Computed values

1. NbAlB (Cmcm, no. 63): r2SCAN resistivity times mean free path along worst axis 46.6 ×10⁻¹⁶ Ω m²
2. MgAu5Ga (P4/mmm): r2SCAN resistivity times mean free path along worst axis 11.2 ×10⁻¹⁶ Ω m²
3. Sr2Pt3Al9 (Cmcm): r2SCAN resistivity times mean free path along worst axis 72.4 ×10⁻¹⁶ Ω m²
4. YMnFe (Imma): r2SCAN resistivity times mean free path along worst axis 31.2 ×10⁻¹⁶ Ω m²
5. Ca4PdAg2 (R-3m): r2SCAN resistivity times mean free path along worst axis 23.5 ×10⁻¹⁶ Ω m²
6. ZrAl3-type Pd$_{3}$In: r2SCAN resistivity times mean free path along worst axis 35.4 ×10⁻¹⁶ Ω m²
7. La2RhZn3 (Pmm2): r2SCAN resistivity times mean free path along worst axis 18.3 ×10⁻¹⁶ Ω m²
8. La$_{2}$MgAu$_{3}$Ge$_{4}$ (P-4m2, no. 115): r2SCAN resistivity times mean free path along worst axis 44.3 ×10⁻¹⁶ Ω m²
9. CaTiRh (P4/nmm, no. 129): r2SCAN resistivity times mean free path along worst axis 34.2 ×10⁻¹⁶ Ω m²
10. V$_{5}$Ru$_{6}$In (Immm, no. 71): r2SCAN resistivity times mean free path along worst axis 19.7 ×10⁻¹⁶ Ω m², spin polarisation of current 42 %
11. ScIr$_{2}$Ga$_{4}$ (R-3m, no. 166): r2SCAN resistivity times mean free path along worst axis 21.3 ×10⁻¹⁶ Ω m²
12. AgZn5Al6 (Cmmm): r2SCAN resistivity times mean free path along worst axis 8.00 ×10⁻¹⁶ Ω m²
13. Zr6Rh5Zn (Immm): r2SCAN resistivity times mean free path along worst axis 23.3 ×10⁻¹⁶ Ω m²
14. PdAuBi (Cmcm, no. 63): r2SCAN resistivity times mean free path along worst axis 18.6 ×10⁻¹⁶ Ω m²
15. VRu$_{2}$Pd (P4/mmm, no. 123): r2SCAN resistivity times mean free path along worst axis 7.84 ×10⁻¹⁶ Ω m²
16. TaNbIn (I4mm, no. 107): r2SCAN resistivity times mean free path along worst axis 44.7 ×10⁻¹⁶ Ω m²
17. Sc3Mg12Zr (P4/mmm): r2SCAN resistivity times mean free path along worst axis 19.3 ×10⁻¹⁶ Ω m²
18. BiPtTe (Pmn2$_{1}$, no. 31): r2SCAN+rVV10 resistivity times mean free path along worst axis 18.0 ×10⁻¹⁶ Ω m²
19. Sc3Ag4Si4 (Immm): r2SCAN resistivity times mean free path along worst axis 66.4 ×10⁻¹⁶ Ω m²
20. NiCu$_{2}$Au (I4/mmm, no. 139): r2SCAN resistivity times mean free path along worst axis 8.68 ×10⁻¹⁶ Ω m²
21. ScPt$_{4}$Al$_{3}$ (R-3m, no. 166): r2SCAN resistivity times mean free path along worst axis 19.2 ×10⁻¹⁶ Ω m²
22. CrMnSb$_{2}$ (P-3m1, no. 164): r2SCAN resistivity times mean free path along worst axis 18.8 ×10⁻¹⁶ Ω m², spin polarisation of current 79 %
23. LaRu$_{2}$IrB$_{2}$ (Cmmm, no. 65): r2SCAN resistivity times mean free path along worst axis 17.2 ×10⁻¹⁶ Ω m²
24. BaC$_{8}$ (Fddd, no. 70): r2SCAN resistivity times mean free path along worst axis 118 ×10⁻¹⁶ Ω m²
25. LuCuGa2 (Cmcm): r2SCAN resistivity times mean free path along worst axis 18.2 ×10⁻¹⁶ Ω m²
26. PuGa3 (P63/mmc): r2SCAN resistivity times mean free path along worst axis 32.2 ×10⁻¹⁶ Ω m²
27. Ti$_{5}$Cu (P-62m, no. 189): r2SCAN resistivity times mean free path along worst axis 21.6 ×10⁻¹⁶ Ω m², spin polarisation of current -36 %
28. FeOTe (Pmma, no. 51): r2SCAN+rVV10 resistivity times mean free path along worst axis 337 ×10⁻¹⁶ Ω m²
29. Ca3LaGa2 (Pmc21): r2SCAN resistivity times mean free path along worst axis 41.8 ×10⁻¹⁶ Ω m²
30. V2CoPt8 (C2/m): r2SCAN resistivity times mean free path along worst axis 19.0 ×10⁻¹⁶ Ω m², spin polarisation of current 0.0 %
31. MnNiRh$_{2}$ (P4/mmm, no. 123): r2SCAN resistivity times mean free path along worst axis 9.21 ×10⁻¹⁶ Ω m²
32. YSc$_{2}$Cu$_{4}$Ge$_{4}$ (Immm, no. 71): r2SCAN resistivity times mean free path along worst axis 46.2 ×10⁻¹⁶ Ω m²